{"formula": "V2MnCoAs2", "sg": "R3m, #160", "case": "under biaxial strain of -1.5% in the (11-20) plane", "xc": "MS2", "calculated minimum direct energy gap [eV]": 0.538}
{"formula": "BaSrHfTiO6", "sg": "Cm, #8", "case": "under uniaxial strain of +2% in the [001] direction, other dimensions fixed", "xc": "GGA-PBE", "calculated minimum direct energy gap [eV]": 2.393}
{"formula": "B3 ZnO", "experiment": "band gap = 3.27 eV (zinc blende)", "xc": "HSE06@PBE", "calculated minimum direct energy gap [eV]": 2.399}
{"formula": "In4PAs2Sb", "sg": "Cm, #8", "case": "under biaxial strain of -0.75% in the (001) plane", "xc": "LAK", "calculated minimum direct energy gap [eV]": 0.331}